DFT results

[r2SCAN+rVV10] monolayer GeS in the SnS structure, at -2% biaxial strain, uniform polarization reversal at fixed lattice, s is the path length over all atoms (remark: not checked against measurements): polar displacement of the metal atoms along the armchair direction at s = 0.19 Å = 0.56 Å, polar displacement of the metal atoms along the armchair direction at s = 0.4 Å = 0.40 Å, polar displacement of the metal atoms along the armchair direction at s = 0.64 Å = 0.23 Å, polar displacement of the metal atoms along the armchair direction at s = 0.98 Å = 0.03 Å, polar displacement of the metal atoms along the armchair direction at s = 1.35 Å = 0.00 Å